DFT results

When orthorhombic TaNi<sub>3</sub> (100) (film thickness 4.3 Å) is calculated with DFT (LDA) (remark: doubtful: it includes the strain energy of another functional's geometry), the surface energy σ is 2.94 J/m².

We ran MACE-MPA-0 (machine-learned potential) on ZrTiO<sub>4</sub> (110) (space group Pmc2<sub>1</sub>) (film thickness 7.2 Å) (remark: doubtful) and found that its surface energy σ is 0.43 J/m².

In experiments on CdO (Fm-3m), the mean surface energy is 0.5 J/m² (rough surface enthalpy from heat of dissolution of powder, heat of solution calorimetry). When wurtzite CdO (10-10) (film thickness 15.5 Å) is calculated with DFT-r2SCAN (remark: doubtful: it includes the strain energy of another functional's geometry), the surface energy σ is 0.97 J/m².

When HfZrZn (110) (space group I4mm) (film thickness 4.5 Å) is calculated with DFT-PBEsol, the surface energy σ is 1.85 J/m².